{"compound": "OH-terminated amorphous SiO2 (4.1 OH nm⁻²)", "system": "band of the antisymmetric C-H stretch of CH3 bonded to Si (4 modes per cell) at the reacting site after the step O-H* + SiMe3(NC4H8) → O-SiMe2(NC4H8)* + CH4, 1.5 nm² surface cell", "method": "r2SCAN+rVV10", "remark": "one small patch, and a learned potential made the glass; the product may have lower forms", "mean bond distance of the stretching bonds [Å]": 1.094, "interatomic force constant along the bond axis, from the Cartesian Hessian [eV/Å²]": 30.2}